## NbMn2Te6 [C2/m]
vdW-DF-cx results
electronic density of states near the Fermi level (within about 0.2 eV): 0.524 states/eV per atom
spin polarization near the Fermi level: -27.65 %
max. atomic spin moment ms: 2.658 μ_B